r2SCAN+rVV10 run on single Zr adatom at an A step (with a square microfacet) of Hf(0001) (remark: this method missed its lab check on barriers; the slab's magnetism may be an artefact) finished: hopping barrier along the step's foot = 0.581 eV, barrier for descending the step by a hop, from its upper edge = 1.631 eV, barrier for descending the step by exchange, from its upper edge = 0.682 eV
DFT-PBEsol run on a single Zr adatom at an A step (with a square microfacet) of Ti(0001) (remark: the same calculation in r2SCAN+rVV10 missed its lab check on barriers; the program warned about an electronic state) finished: hopping barrier along the step's foot = 0.348 eV, barrier for descending the step by a hop, from its upper edge = 1.578 eV, barrier for descending the step by exchange, from its upper edge = 0.597 eV